Calculated properties

formula, space group, case, functional, remark, result
gas-phase dissociative ionization e⁻ + SbCl3(NMe3) → SbCl2(NMe3) + Cl⁺ + 2 e⁻, -, -, PBE0-D3(BJ)//ωB97X-D3(BJ), not checked against measurements, thermochemical threshold at 0 K 16.45 eV
Ta2N, P-31m, "Sc migration by the vacancy mechanism, on Ta's site, paired with a vacancy of Ta, rich limits set by the pure elements or spontaneous vacancies, ignoring other compounds", PBEsol on r2SCAN geometries, the same calculation in r2SCAN missed its lab check; diffusion in real samples may be far faster, diffusion activation energy at the equilibrium vacancy concentration under Ta-rich conditions 6.53 eV; diffusion activation energy at the equilibrium vacancy concentration under N-rich conditions 4.95 eV
interstitial Ir in amorphous La2Si2O7, -, "total charge +3, EF halfway between the band edges, sample mean over cells with the metal at each cell's lowest-energy site", r2SCAN+rVV10 on r2SCAN geometries, not checked against measurements; a learned potential made the glass, insertion energy relative to bulk Ir 4.55 eV; solution energy (atomic Ir reference) -3.03 eV
bixbyite In2O3, Ia-3, "Mg on In's site next to Zr on In's site, charge +1, spin 1/2, on the In site with 6 O at a mean 2.18 Å and the In site with 6 O at a mean 2.19 Å, about C1 symmetry, nucleus: In with 6 O at 2.12 to 2.32 Å, 4.82 Å from the atom with the most spin", r2SCAN on HSE06 geometries, -, indium-115 quadrupole coupling constant eQV_zz/h -89.7 MHz; site spin magnetisation (Voronoi-cell integration) 0.000 electrons
amorphous In-Ga oxide (In:Ga = 1:2), -, "Ga atom (bonded to 5 O; 3.15 Å from the defect) at an O vacancy holding one H (charge -1; as H on metal; the missing O was bonded to 1 In and 2 Ga; nearest metals Ga at 1.6 Å, In at 1.7 Å, Ga at 2.1 Å, Ga at 3.2 Å and Ga at 3.8 Å)", LAK on r2SCAN geometries, "such values missed their lab check; a learned potential made the glass; metals trap two of the electrons, and in HSE06 such forms are almost never as stable as charge +1; the sign means little, as η is near 1", nuclear quadrupole coupling constant C_Q of ⁷¹Ga 13.3 MHz
Pd lattice diffusion in face-centred cubic Rh, -, -, DFT (r2SCAN), this method missed its lab check, energy difference between substitutional Pd and the most stable state of Pd there 0.00 eV; energy of the Pd_Rh–v_Rh pair above the most favourable Pd configuration there 1.71 eV
copper (Cu), Fm-3m, "foreign Co atom on the (111) crystal face, Co_Cu substitution in the A-step edge row, unreconstructed (557) vicinal with 12.4 Å wide terraces, 1 Co per 7.6 Å of step", DFT (PBEsol), -, Δz above the unrelaxed step-edge atoms -0.18 Å; lateral offset from the unrelaxed step edge toward the lower terrace -0.14 Å; minimum Co-Cu distance 2.39 Å
amorphous MgAl2O4, -, one triplet O2 molecule, r2SCAN+rVV10, "not checked against measurements; a learned potential made the glass; the search can miss sites where the gas takes an electron or reacts; in some cells the gas is partly an ion, which semilocal DFT favours", "median over 5 cells of the minimum solution energy (relative to the free gas, negative if bound) 0.63 eV; ZPE-corrected solution energy at the most stable site (relative to the free gas, negative if bound, median of 5 cells) 0.67 eV"
"indium gallium oxide (amorphous, 1 In per 5 Ga)", -, "O atom (bonded to 3 Ga; 3.58 Å from the defect) at interstitial H (charge +1; as a hydroxyl; nearest metals Ga at 2.4 Å, Ga at 2.6 Å, Ga at 2.7 Å, In at 2.8 Å and In at 2.9 Å)", LAK on r2SCAN geometries, such values missed their lab check; a learned potential made the glass, ¹⁷O QCC (C_Q) 4.98 MHz
IrAl3, P63/mmc, "Na3As-type, uniaxial tension along [2-1-10], other stress components relaxed", DFT (r2SCAN), -, minimum acoustic wave modulus ρv_min² (2.5% strain in tension) 42.6 GPa
"wurtzite CdS, space group P6₃mc (No. 186), doped with Al at 2.78% of the Cd sites (5.5×10^20 cm^-3)", -, "non-SOC calculation, ordered array of charge-neutral dopants, undoped r2SCAN+rVV10 cell parameters", HSE06 on r2SCAN geometries, this method missed its lab check, "rigid-band blue shift of the absorption edge of the undoped host at the same electron density 1.106 eV; rigid-band conductivity effective mass of the pure host at the same free-electron density 0.358 mₑ; unscreened plasma frequency ħω_p (rigid-band model of the undoped host, same electron density) 1.46 eV"
Al2O3-on-germanium system with (001) substrate orientation, -, added N atom (bonded to 3 Ge at 1.92 Å; 1.2 Å into the Ge from the interface) at a Ge dangling bond (backed by three Ge) with N in place of the Ge (charge 0; 1.2 Å into the Ge from the interface) in a stack, HSE06 ΔSCF, atoms' shifts narrowly missed their lab check; one small model of the interface, "N 1s BE (vs. Ge VBM, calibrated to one measured peak) 397.07 eV"
a free-standing (100) film of 6 cation layers cut from polar orthorhombic (Pca21) ZrO2, -, "polar axis c, 1×2 cell, bare, doped with 1 La for Zr and 1 F for O per 51 Å² cell, dopants in the outermost cation layer", r2SCAN on r2SCAN+rVV10 geometries, not checked against measurements; the doped film is only metastable, La doping energy relative to hexagonal La2O3 and HF as reactants and monoclinic ZrO2 and H2O as products -2.358 eV per La; dopant-induced shift in the vacuum-level step ΔE_vac (dopant side minus far side) -0.78 eV
"hydroxylated monoclinic HfO2(001), with 7.6 bridging OH per nm²", -, "reaction O-H* + (O)2Zr(C5H5)(NMe2)* → (O)3Zr(C5H5)* + HNMe2 (later ligand exchange; following O-H* + ZrCp(NMe2)3 → O-Zr(C5H5)(NMe2)2* + HNMe2 and then O-H* + O-Zr(C5H5)(NMe2)2* → (O)2Zr(C5H5)(NMe2)* + HNMe2; the grafted Zr is bonded to three O of the surface), 1.06 nm² cell", r2SCAN+rVV10, this method missed its lab check on barriers; a higher saddle may lie on the way, activation energy Ea 0.90 eV; reverse energy barrier from the product state before desorption 0.30 eV
amorphous SiO2 with 4.1 OH per nm², -, "band of the C-C stretch of CH3 bonded to C (mixed with the rock of CH3 bonded to C; the higher in wavenumber of 2 such; 2 modes per cell) at the reacting site after the step O-H* + O-Hf(NEtMe)3* → (O)2Hf(NEtMe)2* + HNEtMe (earlier: Hf(NEtMe)4 binds at O-H and loses NEtMe as HNEtMe), 1.5 nm² cell", rev-vdW-DF2, "not checked against measurements; one small patch, and a learned potential made the glass; the product may have lower forms", surface-normal component of the infrared intensity per cell 4.4 km/mol
SiH3CH3 adsorbed on Si-terminated tetragonal MoSi2(112) precovered with 3.6 (Cp) per nm², -, surface cell area 1.65 nm², RPBE//rev-vdW-DF2, the same calculation in rev-vdW-DF2 missed its lab check on clean surfaces; the search may have missed a lower arrangement of the layer; the clean surface's cell may differ in width, ΔΔE_ads vs. clean surface (positive = weaker binding) 0.07 eV
"Si(100)-(2×1), with one F on each dimer atom", -, "etch step CF3(g) → CF3 (on the site's neighbour Si), with none of the surface's bonds parted (the first reaction of CF3• near the Si-Si back bond of (*Si)2(*SiF)SiF), 1.18 nm² cell", r2SCAN+rVV10, "its k-points omit Γ, so the gap may be too wide", pre-reaction highest occupied energy level of the slab with respect to vacuum -6.77 eV; LUMO level of the slab before the etch step (E_vac = 0) -5.34 eV
surface dissociation step Al(C2H5)2Cl* + * → Al(C2H5)2* + Cl* on Al/Ru-terminated RuAl(110), -, -, harmonic transition-state theory on rev-vdW-DF2, this method missed its lab check on barriers, "lg(k_fwd/s⁻¹) at 200 °C 10.3; lg(k_fwd/s⁻¹) at 300 °C 10.8; lg(k_fwd/s⁻¹) at 400 °C 11.2; log10 of the reverse rate constant in s⁻¹ at 300 °C, per site at unit coverages 11.2; log10 of the reactive uptake coefficient per gas-surface collision at T = 300 °C 0.0"
aqueous cleavage of the Si-O bond of SiF-O at a bridgehead of the cage Si(OSiH2O)3SiH (a cluster model of SiO2) by HF with H3O⁺, -, "3 more waters included explicitly, 1 mol dm⁻³ etchant with its components already associated, proceeds associatively", ωB97M-V/SMD//B3LYP-D4, this method missed its lab check; the change with temperature is unreliable, "overall free-energy barrier ΔG‡ (80 °C, largest climb from the reactants or any earlier minimum) 77.3 kJ mol⁻¹; log10 of the reaction rate per bond in 1/s from the Eyring equation at 80 °C with the preassociated etchant complex at 1 M 1.4"
zircon-type ZrSiO4, -, C_Zr center, DD-RSH-CAM, -, dNN(C–O) at q = -3 1.25 Å; off-center displacement of C (charge state -3) 1.44 Å
"aqueous SiF3-NHSi(CH3)3 + HF reaction (Si–N cleavage, SiCN cluster model)", -, "associative pathway, 3 additional explicit waters, etchant concentration 1 mol/L", PBE0-D3(BJ)/SMD//B3LYP-D4, this method missed its lab check; ωB97M-V's Si-N barriers are far below those from measured etch rates, "overall free-energy barrier ΔG‡ (25 °C, largest climb from the reactants or any earlier minimum) 62.3 kJ mol⁻¹; log10 of the per-bond transition state theory rate in s⁻¹ at 25 °C in 1 M etchant 1.9"
amorphous In-Ga-Zn oxide (In:Ga:Zn = 2:1:3), -, "O atom (bonded to 2 In, 1 Ga and 1 Zn at 1.85 to 2.41 Å), defect-free, quenched sample 4", DFT (r2SCAN), such values missed their lab check; a learned potential made the glass, ¹⁷O QCC (C_Q) 2.64 MHz; electric field gradient asymmetry parameter 0.68
zircon-type hafnium orthosilicate, -, "N_O–P_Si pair, charge -1, spin 1/2, about C1 symmetry, nucleus: O with 1 Si at 1.61 Å and 2 Hf at 2.18 to 2.19 Å, 2.19 Å from the atom with the most spin, the higher in isotropic coupling's size of 2 such", DD-PBE0 on HSE06 geometries, this charge is never the stable one, isotropic hyperfine interaction with the oxygen-17 nucleus 7.60 MHz; A_dip(¹⁷O) (A∥ = A_iso + 2A_dip) -1.71 MHz; site spin magnetisation (Voronoi-cell integration) 0.046 electrons
an extra Mo atom in amorphous MgSiO3, -, "charge +2, Fermi level at mid-gap, mean over cells' lowest sites", r2SCAN+rVV10 on r2SCAN geometries, not checked against measurements; a learned potential made the glass; the glass settled further in some cells, insertion energy relative to bulk Mo 2.89 eV; solution energy (atomic Mo reference) -3.10 eV